binary-encounter-Bethe (BEB) theory on G0W0 levels//ωB97X-D3(BJ) predicts that gaseous MoFCl4 (name: tetrachlorofluoromolybdenum) (remark: not checked against measurements) has an electron-impact total ionization cross section (TICS) at 10 eV of 0.0100 Å², an electron-impact total ionization cross section (TICS) at 12 eV of 0.266 Å², an electron-impact total ionization cross section (TICS) at 15 eV of 2.38 Å², an electron-impact total ionization cross section (TICS) at 20 eV of 6.94 Å², an electron-impact total ionization cross section (TICS) at 30 eV of 13.1 Å² and an electron-impact total ionization cross section (TICS) at 50 eV of 18.0 Å².

r2SCAN on HSE06 geometries predicts that Rh on Ti's site in rutile TiO2 in P42/mnm (charge +1, spin 1, about Cs symmetry, nucleus: Ti with 6 O at 1.82 to 2.16 Å, 3.66 Å from the atom with the most spin, mean of 2 alike) has a N↑ − N↓ in the atom's Voronoi cell of -0.003 electrons.

DFT-r2SCAN gives an O atom (bonded to 1 In and 2 Zn; 3.94 Å from the defect) at an O vacancy (charge 0; the missing O was bonded to 2 In and 2 Zn; nearest metals Zn at 1.7 Å, In at 2.1 Å, In at 2.1 Å, Zn at 2.7 Å and Zn at 3.3 Å) in amorphous In-Zn mixed oxide with a molar In-to-Zn ratio of 1:2 (remark: not checked against measurements; a learned potential made the glass; it may ionize in a larger cell; with the core hole its sign may differ) an initial-state ΔBE(O 1s) vs. the O mean in the defect-free film of -0.32 eV and an initial-state ΔBE(O 1s) vs. the same atom without the defect of -0.01 eV.

PBEsol (partly with r2SCAN force constants) + T-matrix and Boltzmann transport predicts that Al_C in 4H-CSi (4H, hexagonal C site, q=+4, 1 unpaired e⁻, Al in a vacancy–interstitial-like position, free-carrier scattering neglected, orientation average) (remark: the same calculation in r2SCAN missed its lab check on dopants that give free carriers; the defect's scattering is probably a little low; leaves out scattering by the defect's spin or reorientation; rough, as its electronic state depends on the k-points; sensitive to a small gap between the defect's levels) has a defect concentration at which κ_latt(300 K) is 10% below its defect-free value of 1.1e+18 cm⁻³ and a defect concentration at which κ_latt(300 K) is 50% below its defect-free value of 2.1e+19 cm⁻³.

r2SCAN ΔSCF on r2SCAN+rVV10 geometries gives a surface Ga atom (bonded to 3 O, and to O of the adsorbate; 0.4 Å below the adsorbate-free surface's top heavy atom) beside intact adsorbed acetic acid on clean β-Ga2O3(010) slab (adsorbed at an areal density of 0.73/nm²) (remark: its lab check passed, but had no case like this; the surface is metastable, as it has a lower form; its calibration, in a metal, may not carry over; at best metastable, as a reacted form is lower; a bond of the surface opens) a Ga 2p3/2 binding energy (referenced to the vacuum level of the adsorbate-free surface, calibrated to one measured line) of 1123.34 eV.

DD-PBE0 on HSE06 geometries predicts that the (S_O + Sn_Hf) complex in monoclinic HfO2 in P2_1/c (charge +1, spin 1/2, on the O site with 3 Hf at a mean 2.08 Å, about C1 symmetry, nucleus: Hf with 7 O at 2.05 to 2.31 Å and 1 S at 2.88 Å, 2.88 Å from the atom with the most spin) (remark: this charge is never the stable one; the isotropic part lacks core polarization) has an isotropic hyperfine coupling constant of ¹⁷⁷Hf of -11.7 MHz and a dipolar ¹⁷⁷Hf hyperfine coupling constant T (A∥ = a_iso + 2T) of 0.38 MHz.

HSE06 ΔSCF on r2SCAN geometries gives Be on B's site next to C on B's site in BN in F-43m (charge 0, atom: Be with 4 N at 1.64 to 1.68 Å, part of the defect) (remark: such values missed their lab check, which had only other elements) a Be 1s core-level binding energy shift relative to substitutional Be on the B site in charge state -1 of 0.81 eV.

r2SCAN on r2SCAN+rVV10 geometries predicts that a surface Ga atom (bonded to 3 As, and to N of the adsorbate; 0.3 Å below the adsorbate-free surface's top heavy atom; one of 2 alike) beside intact adsorbed Ti(NMe2)4 on GaAs(110) (clean surface) (adsorbed at an areal density of 0.74/nm²) has a ground-state Bader charge of Ga of 0.86 e, a Bader charge of Ga with the core hole (hole charge included) of 0.82 e and a difference between the highest and lowest initial-state Ga 2p3/2 shifts of like atoms of 0.08 eV.

DFT-HSE06 predicts that monoclinic Hf0.5Zr0.5O2 of space group P21/c doped with Gd (6.25% of cation sites) and Si (3.12% of cation sites), compensated by vacancies on 1.56% of O sites (cell and ions relaxed to zero stress, single Zr15Hf14Gd2SiO63 SQS cell) (remark: not checked against measurements; 4f levels left out) has a calculated bandgap (counting any defect levels) of 5.55 eV.

rev-vdW-DF2 gives the reaction CH2CHCH2* → CH2CHCH* + H* on Al/Ir-terminated IrAl(110) precovered with 3.9 Al per nm² (1.02 nm² cell) (remark: this method missed its lab check on clean surfaces' barriers; the barrier may be too high, as the path starts above the reactants' lowest state) a barrier height from the adsorbed reactant to the transition state of 1.08 eV, an E_TS − E(separately adsorbed products) of 1.30 eV and a change in transition-state energy from the clean surface, with both energies relative to the gas of -0.19 eV.

DFT-r2SCAN gives Ti_La in hexagonal La2O3 in P-3m1 (charge state -1) (remark: such values missed their lab check, which had only other elements; the ground state's spin is unsure) a La 3d ΔBE (initial state, defective minus perfect crystal, 4-atom average at 3.3 Å from the defect center) of -0.10 eV, a La 3d ΔBE (initial state, defective minus perfect crystal, 2-atom average at 3.9 Å from the defect center) of 0.04 eV, a La 3d XPS binding energy shift from the pristine host (initial-state approximation, one atom 4.6 Å away from the defect center) of -0.23 eV and a La 3d XPS binding energy shift from the pristine host (initial-state approximation, one atom 4.7 Å away from the defect center) of -0.24 eV.

transition-state theory on r2SCAN+rVV10 predicts that the reaction Si-H* + MgCp2 → Si-Mg(C5H5)* + CpH (ligand exchange on a hydrogen-ended surface) on H-terminated Si0.5Ge0.5(100)-(2×1) with one H per dimer atom (surface cell area 1.22 nm²) (remark: not checked against measurements; one random arrangement of the alloy) has a base-10 logarithm of the rate constant (s⁻¹) at 100 °C, with the adsorbed state as the initial state of -3.6, a base-10 logarithm of the rate constant (s⁻¹) at 200 °C, with the adsorbed state as the initial state of -0.1, a base-10 logarithm of the rate constant (s⁻¹) at 300 °C, with the adsorbed state as the initial state of 2.2 and a base-10 logarithm of the rate constant (s⁻¹) at 400 °C, with the adsorbed state as the initial state of 3.8.